Calculated properties

[PBEsol] PbCdSn2Se2S2 (No. 12): volume = 24.7 Å³/atom
[PET-MAD-S 1.6 (machine-learned potential)] Fr3RbCuAg3 (No. 69): E_form = 0.28 eV per atom
[BLYP] trimagnesium dinitride (No. 206), tungsten substitutional on magnesium, sublattice concentration 1/24 (remark: doubtful: it includes the strain energy of another functional's geometry): substitution energy = 4.62 eV
[r²SCAN+SOC] Ti2InN (P63/mmc), Sb substituting for Ti, 1 in 16: average DOS within approximately ±0.4 eV of the Fermi level = 0.531 states/eV per atom
[r2SCAN] HfRh2Ag (No. 123), neutral silver monovacancy, 32-site supercell: average DOS within approximately ±0.4 eV of the Fermi level = 0.856 states/eV per atom
[r²SCAN+SOC] PtCu6 (No. 148), (10-11) surface plane, 12.9 Å thin film: average DOS within approximately ±0.2 eV of the Fermi level = 0.345 states/eV per atom
[HSE06] CsMnBiCl6 (P312), (11-20) surface, 3.4 Å film: surface energy σ = 0.15 J m⁻²
[r2SCAN] Au7AgIn2Sb2 (No. 12), phosphorus substitutional on antimony, sublattice concentration 1/4: a-axis length = 5.618 Å, cell length b = 5.617 Å, c-axis lattice parameter = 16.84 Å, ⟨d_NN⟩ (dopant site, 5-fold coordination) = 2.753 Å, atomic volume change ΔΩ/Ω_0 = -2.034 %